First-principles data

Within r2SCAN+rVV10, C30H22Cl4CuN8O4 in P-1 is found to have a conduction-band density-of-states effective mass of 11 m₀, an electron effective density of states (Nc) at 300 K of 9.5e+20 cm^-3, a CB1–CB2 separation within the CBM spin channel of 0.51 eV, an energy of the opposite-spin conduction band minimum above the CBM of 0.46 eV, a DOS effective mass m*_DOS (holes) of 9.0 m₀ and a 300 K effective density of valence-band states N_V of 6.8e+20 cm^-3.
Within r2SCAN, pyrochlore Sm2Ru2O7 (remark: 4f levels left out; 4f moments left out) is found to have a linear pressure coefficient of E_g of -3.1 meV/GPa, a theoretical bandgap volume deformation potential α_V of 0.63 eV, a theoretical slope of the minimum direct gap vs. ln(V/V_0) of 0.19 eV, a slope of ln(magnetic moment) vs. ln(volume) of 0.45 and an inverse volume compressibility of 206 GPa.
Ag2AuAl in P4/nmm was studied in r2SCAN, where its R(450 nm) equals 73 %, its R(550 nm) equals 72 %, its R(633 nm) equals 72 % and its R(650 nm) equals 72 %.
CaRh2PdC in P4/mmm was studied in r2SCAN, where its n(Rh 4d) per atom summed over filled states equals 8.3, its occupied Rh 4d band centre relative to E_F equals -2.39 eV, its n(Pd 4d) per atom summed over filled states equals 9.2, its occupied Pd 4d band centre relative to E_F equals -3.24 eV, its n(C 2p) per atom summed over filled states equals 3.2 and its occupied C 2p band centre relative to E_F equals -5.35 eV.
PaOCl2 in Pbam was studied in HSE06, where its theoretical bandgap equals 2.5 eV.
Ca2Pd4Sn3 in Cmce was studied in r2SCAN, where its n(Pd 4d) per atom summed over filled states equals 9.4, its occupied Pd 4d band centre relative to E_F equals -3.24 eV, its n(Sn 5s) per atom summed over filled states equals 1.5, its occupied Sn 5s band centre relative to E_F equals -7.68 eV, its n(Sn 5p) per atom summed over filled states equals 3.0 and its occupied Sn 5p band centre relative to E_F equals -3.09 eV.
LiSrNpO5 in C2/c was studied in r2SCAN, where its enthalpy of formation equals -2.8 eV per atom.
MgTi3V5O16 in P1 was studied in r2SCAN+U, where its hole eff. mass (18° from a) equals 4.0 m₀, its hole effective mass m_h* at 19° from the b* axis equals 11 m₀ and its m* of holes at 4° from the normal to (001) equals 23 m₀.